Formula & Space group & System & Method & Remark & Result \\
\hline
Ba4Nb2TeO12 & R3m & Sb on Te's site & r2SCAN with HSE06 band edges & - & number of unpaired electrons in the +1 charge state 0.00; number of unpaired electrons in the 0 charge state 1; number of unpaired electrons in the -1 charge state 0.00 \\
Bi$_{2}$O$_{2}$Se$_{3}$Sr$_{2}$ & C2/m & N$_{O}$ & r2SCAN with HSE06 band edges & - & number of unpaired electrons in the +3 charge state 2; number of unpaired electrons in the 0 charge state 1; number of unpaired electrons in the -1 charge state 0.00 \\
Ba2HfO4 & I4/mmm & O vacancy, site 4e at 0 0 0.16 & r2SCAN with HSE06 band edges & further charges may be stable & number of unpaired electrons in the +2 charge state 0.00; number of unpaired electrons in the +1 charge state 1; number of unpaired electrons in the 0 charge state 0.00 \\
chalcopyrite MgSiAs2 & I-42d & Si on Mg's site & r2SCAN with HSE06 band edges & - & number of unpaired electrons in the +2 charge state 0.00; number of unpaired electrons in the +1 charge state 1; number of unpaired electrons in the 0 charge state 0.00 \\
As$_{2}$MgO$_{8}$Zn$_{2}$ & P2$_{1}$/c & V$_{As}$ & r2SCAN with HSE06 band edges & - & number of unpaired electrons in the -3 charge state 0.00; number of unpaired electrons in the -5 charge state 0.00 \\
Mo$_{2}$O$_{8}$Zr & C2/m & F$_{O}$, on the 4i (0.39, 0, 0.63) site & r2SCAN+rVV10 with HSE06 band edges & further charges may be stable & number of unpaired electrons in the +1 charge state 0.00; number of unpaired electrons in the 0 charge state 1 \\
Cu2O & Pn-3m & interstitial Li & r2SCAN with HSE06 band edges & - & number of unpaired electrons in the +1 charge state 0.00; number of unpaired electrons in the 0 charge state 1 \\
ordered W$_{0.25}$Mo$_{0.75}$Se$_{0.5}$S$_{1.5}$ & P$\bar{6}$m2 & V$_{S}$, on the 2g position, fractional coordinates 0, 0, 0.31 & r2SCAN+rVV10 with HSE06 band edges & - & number of unpaired electrons in the 0 charge state 0.00; number of unpaired electrons in the -1 charge state 1; number of unpaired electrons in the -2 charge state 0.00 \\
BiO$_{8}$P$_{2}$Y & I$\bar{4}$m2 & V$_{O}$, on the 8i (0.32, 0, 0.1) site & r2SCAN with HSE06 band edges & further charges may be stable & number of unpaired electrons in the +2 charge state 0.00; number of unpaired electrons in the 0 charge state 0.00; number of unpaired electrons in the -1 charge state 1; number of unpaired electrons in the -2 charge state 0.00 \\
Ga5As3Se3 & Pmm2 & N on Se's site, site 2h at 0.5 0.35 0.28 & r2SCAN+rVV10 with HSE06 band edges & further charges may be stable & number of unpaired electrons in the 0 charge state 1; number of unpaired electrons in the -1 charge state 0.00 \\
InTa(PO4)2(SO4) & Cc & F on O's site, site 4a at 0.49 0.4 0.68 & r2SCAN with HSE06 band edges & further charges may be stable & number of unpaired electrons in the +1 charge state 0.00; number of unpaired electrons in the 0 charge state 1 \\
Ga2CuAsTe2 & I-4m2 & Cu antisite on the Ga site & r2SCAN+rVV10 with HSE06 band edges & further charges may be stable & number of unpaired electrons in the 0 charge state 0.00; number of unpaired electrons in the -1 charge state 1; number of unpaired electrons in the -2 charge state 0.00 \\